Calculations on the (11-20) surface of Ti2NAs (R3m) (9.4 Å film) with DFT-r2SCAN yield a γ_surf of 1.84 J/m2.
Calculations on the (010) surface of SrAgAl2Si (Imm2) (6.6 Å film) with DFT-r2SCAN yield a γ_surf of 0.95 J/m2.
Calculations on the (100) facet of Ir₂PdSi₂ (iridium palladium silicide) (P4/mbm) (17.5 Å film) with DFT-PBEsol yield a γ_surf of 2.34 J/m2.
Calculations on the (100) facet of intermetallic CaSc₂Pd₂ (P4/mbm) (3.9 Å film) with DFT-r2SCAN yield a γ_surf of 1.23 J/m2.
Calculations on the (100) facet of BiSb₃Te₆ (Imm2) (4.3 Å film) with DFT-PBEsol yield a γ_surf of 0.23 J/m2.
With DFT-r2SCAN, we obtain for the (010) facet of Mg₂TaN₃ (magnesium tantalum nitride) (C2/m) (9.2 Å film) a γ_surf of 3.26 J/m2.
Calculations on the (11-20) surface of Sc2TeSe (P-6m2) (5.8 Å film) with DFT-PBEsol yield a γ_surf of 0.92 J/m2.
Calculations on the (101) surface of YCuBi2 (P4/nmm) (8.1 Å film) with DFT (LDA) (remark: doubtful: it includes the strain energy of another functional's geometry) yield a γ_surf of 0.77 J/m2.
Calculations on the (010) facet of intermetallic Ta₃W₂Mo₃ (Immm) (4.5 Å film) with DFT-HSE06 (remark: doubtful: it includes the strain energy of another functional's geometry) yield a γ_surf of 3.24 J/m2.
With DFT-HSE06, we obtain for the (110) facet of HfWO₄ (hafnium tungsten oxide) (I4₁md) (7.2 Å film) (remark: doubtful: it includes the strain energy of another functional's geometry) a γ_surf of 1.13 J/m2.
Calculations on the (001) facet of intermetallic Ag₅In₂Sn₂ (P1̄) (11.2 Å film) with DFT-r2SCAN (remark: doubtful: it includes the strain energy of another functional's geometry) yield a γ_surf of 0.66 J/m2.
With DFT-PBEsol, we obtain for the (101̄0) facet of intermetallic AuCu₃Sn₄ (P3̄m1) (10.8 Å film) a γ_surf of 0.89 J/m2.
Calculations on the (110) facet of intermetallic Ti₂CrCo (P4/mmm) (4.2 Å film) with DFT-HSE06 (remark: doubtful: it includes the strain energy of another functional's geometry) yield a γ_surf of 2.38 J/m2.
With DFT-HSE06, we obtain for the (112̄0) facet of intermetallic Ta₇Mo (R3̄m) (11.5 Å film) (remark: doubtful: it includes the strain energy of another functional's geometry) a γ_surf of 2.67 J/m2.
Calculations on the (110) facet of intermetallic Ti₃W₂Zn (P4/mmm) (4.5 Å film) with DFT-PBEsol yield a γ_surf of 2.41 J/m2.
With PBEsol+SOC, we obtain for the (001) facet of Mg₄VO₅ (magnesium vanadium oxide) (I4/m) (4.2 Å film) (remark: not the ground state; doubtful: it includes the strain energy of another functional's geometry) a γ_surf of 1.07 J/m2.